| crystal | system | functional | remark | reverse-rate isotope ratio, H over D, at T = 125 °C | reverse-rate isotope ratio, H over D, at T = 400 °C |
|---|---|---|---|---|---|
| N vacancy near the heterointerface of Al0.25Ga0.75N grown pseudomorphically on GaN(0001) | 0.9 Å into the GaN from interface 2, the N face, (000-1), of GaN against Al0.25Ga0.75N, total charge +1, reaction: the N vacancy + H2 → 2 H on its cations | r²SCAN + harmonic transition-state theory | one path at one site in one model; the H2 is bound to the site; only H's modes are counted; no tunnelling; not checked against measurements | 1.8 | 1.5 |